Calculated properties

According to PBEsol, CuPdTi2 [Pm] has a density ρ of 7.637 g/cc, a mean nearest-neighbour (NN) spacing of 2.661 angstrom, a length of lattice vector a of 2.702 angstrom, a lattice parameter b of 4.479 angstrom, a length of lattice vector c of 4.775 angstrom and a conventional unit-cell parameter β of 90.77 deg. According to r2SCAN, MoNb2O8 [Cmm2, No. 35] (biaxially strained by +2% in the (001) plane) has a conduction-band effective mass of 2.53 m0. According to vdW-DF-cx, GaAgS2 [P-4m2, No. 115] has a Hill-averaged shear modulus G_H of 17.12 GPa, an E_Hill of 47.46 GPa, a C11 of 104.0 GPa, a C12 of 37.70 GPa and a C13 of 60.57 GPa. In experiments on GaAgS2 (I-42d), the shear modulus is 19 GPa and the Young's modulus is 52 GPa. At the LDA level, Sn2Al2AgLiSe8 [Imm2, No. 44] (under uniaxial strain of +1.5% in the [001] direction) shows a strong-absorption edge at α = 10 × 10⁴ cm⁻¹ of 2.023 eV, a power reflection coefficient at 589 nm of 29.91 %, a real part of the complex refractive index at 589 nm of 3.332, an absorption index k at 589 nm of 0.502, a real part of the complex refractive index at 193 nm of 1.591 and an absorption index k at 193 nm of 2.040. According to rVV10, an atomically thin sheet of NbS2 has a workfunction of 5.46 eV. According to PBEsol, BiTaLi2O6 [R3, No. 146] has a volume of 11.0 Å³/atom. At the r2SCAN level, Al2CuCoRu2Ti2 [P-4m2, No. 115] (ordered, space group P-4m2, 100% unlike pairs) shows a volume of 13.3 Å³/atom. At the HSE06 level, NpAu2Ge2 [I4/mmm] (remark: not the ground state; doubtful: the cells may be in different spin or electronic states, so their differences needn't come from the stated change) shows a net spin moment of 0.82 μ_B/atom. At the r2SCAN level, Hg3CdS2Te2 [R3m, No. 160] (under uniaxial strain of +2% in the [1-100] direction) shows a calculated bandgap of 0.00 eV. According to r2SCAN, BaCa2Zn2CdSn [R3m] has an electronic density of states near the Fermi level (within about 0.2 eV) of 0.628 states/eV per atom, a Hill-averaged shear modulus G_H of 18.32 GPa, an E_Hill of 46.11 GPa, a C11 of 69.61 GPa, a C12 of 22.36 GPa and a C13 of 21.06 GPa. According to r2SCAN+D3(BJ), Al3ScS4F4 [P3m1, No. 156] has a Hill-averaged shear modulus G_H of 13.41 GPa, an E_Hill of 35.00 GPa, a C11 of 78.11 GPa, a C12 of 34.45 GPa and a C13 of 22.94 GPa. At the r2SCAN level, Mn3N2 [I4/mmm, No. 139] (under uniaxial strain of +3% in the [001] direction, other dimensions fixed) (remark: not the ground state) shows a net spin moment of 1.84 μ_B/atom. According to LDA, Rh4Ti4AsP3 [P-43m, No. 215] has a strong-absorption edge at α = 10 × 10⁴ cm⁻¹ of 2.031 eV, a power reflection coefficient at 589 nm of 55.47 %, a real part of the complex refractive index at 589 nm of 6.728, an absorption index k at 589 nm of 0.850, a real part of the complex refractive index at 193 nm of 1.841 and an absorption index k at 193 nm of 2.549. According to PBEsol, PtCo6Ge4 [P3m1, No. 156] has a density ρ of 9.928 g/cc, a mean nearest-neighbour (NN) spacing of 2.340 angstrom, a length of lattice vector a of 3.949 angstrom, a length of lattice vector c of 10.39 angstrom and a mean distance between the Co site and its first-shell neighbors of 2.563 angstrom. According to r2SCAN, Cr5Ta [Cmmm, No. 65] (lattice parameters set to VCr5 values) has an electronic density of states near the Fermi level (within about 0.2 eV) of 0.537 states/eV per atom. According to PBEsol+U, NiSeO3 [Pnma, No. 62] (remark: not the ground state) has a net spin moment of 0.40 μ_B/atom.